Computed values

- Si(100)-(2×1) slab fully H-capped at the dimers, one H per dimer atom, etch step (*Ge)(*Si)(*SiH)SiH + H2O2(g) → (*Ge)(*SiH)SiH(OH) + *Si(OH) (H2O2 breaking the Si-Si back bond; Ge in place of one of the site's Si neighbours), A = 1.18 nm² per surface cell: r2SCAN+rVV10 zero-point correction to the adsorption energy before reaction 0.04 eV, zero-point correction to the reaction energy (from the separated reactants to the product) 0.07 eV
- Ge(111), with one H on each top Ge atom, etch step (*Ge)GeF3 + HF(g) → *GeH + GeF4(g) (HF breaking the last Ge-Ge back bond; once the site has reacted with 2 HF), 1.25 nm² cell: r2SCAN+rVV10 zero-point correction to the adsorption energy before reaction 0.07 eV